Formula & Space group & Case & Functional & Remark & Result \\
\hline
Pt8PTe7 & R3m & (0001) surface & the study of adsorption in HSE06+D4 (starting from r²SCAN's structures) & on one of two sides that nearly tie & adsorption energy E$_{ads}$ of CO calculated using HSE06 with the D4 dispersion correction -0.29 eV; E$_{ads}$(H) − E$_{ads}$(CO) (HSE06+D4) -0.06 eV \\
cobalt phosphoselenide (CoPSe) & Pbca & (001) surface plane, slab: large & the study of adsorption in HSE06+D4 (starting from r²SCAN+rVV10's structures) & - & adsorption energy E$_{ads}$ of CO calculated using HSE06 with the D4 dispersion correction -1.55 eV \\
(010) AlGaSe$_{3}$ surface & Cc & slab: large & the study of adsorption in HSE06+D4 (starting from r²SCAN+rVV10's structures) & - & adsorption energy E$_{ads}$ of CO calculated using HSE06 with the D4 dispersion correction -0.41 eV \\
tritin tetraoxide (Sn$_{3}$O$_{4}$) & P2$_{1}$/c & (100) surface plane & the study of adsorption in HSE06+D4 (starting from r²SCAN+rVV10's structures) & - & adsorption energy E$_{ads}$ of CO calculated using HSE06 with the D4 dispersion correction -0.15 eV \\
(011) HfGeSe$_{4}$ surface & P2$_{1}$/c & slab: large & the study of adsorption in HSE06+D4 (starting from r²SCAN+rVV10's structures) & - & adsorption energy E$_{ads}$ of CO calculated using HSE06 with the D4 dispersion correction -0.83 eV \\
Fe3(BO3)2 & Pnnm & (011) surface, slab: large & the study of adsorption in HSE06+D4 (starting from r²SCAN's structures) & - & adsorption energy E$_{ads}$ of CO calculated using HSE06 with the D4 dispersion correction -0.50 eV \\
(001) Ruddlesden-Popper barium orthoplumbate surface & I4/mmm & slab: large & the study of adsorption in HSE06+D4 (starting from r²SCAN's structures) & - & adsorption energy E$_{ads}$ of CO calculated using HSE06 with the D4 dispersion correction -0.85 eV \\
(0001) Al$_{3}$PdNi surface & P3m1 & - & the study of adsorption in HSE06+D4 (starting from r²SCAN's structures) & - & adsorption energy E$_{ads}$ of CO calculated using HSE06 with the D4 dispersion correction -1.43 eV \\
(102) Al$_{2}$HgS$_{4}$ surface & P$\bar{4}$2c & slab: large & the study of adsorption in HSE06+D4 (starting from r²SCAN+rVV10's structures) & - & adsorption energy E$_{ads}$ of CO calculated using HSE06 with the D4 dispersion correction -0.87 eV \\
ZnBeTe2 & Pna21 & (010) surface & the study of adsorption in HSE06+D4 (starting from r²SCAN's structures) & - & adsorption energy E$_{ads}$ of CO calculated using HSE06 with the D4 dispersion correction -0.79 eV \\
Pd2SiSe4 & I4/m & (110) surface, slab: large & the study of adsorption in HSE06+D4 (starting from r²SCAN's structures) & - & adsorption energy E$_{ads}$ of CO calculated using HSE06 with the D4 dispersion correction -1.34 eV \\
Ga7Se10 & R32 & (10-10) surface, slab: large & the study of adsorption in HSE06+D4 (starting from r²SCAN+rVV10's structures) & - & adsorption energy E$_{ads}$ of CO calculated using HSE06 with the D4 dispersion correction -0.73 eV \\